DFT results

α-cristobalite SiO2(101) surface with 4.9 single silanol groups per nm², band of the torsion of OH bonded to Si (mixed with the symmetric N-C stretch of CH3 bonded to N; the 2nd highest in wavenumber of 3 such; one mode per cell) at the reacting site after the step O-H* + SiMe2(NMe2)2 → O-SiMe(NMe2)2* + CH4, simulation cell of 1.6 nm²; r2SCAN+rVV10 (remark: the product may have lower forms); share of the assigned vibration in the band: 29 %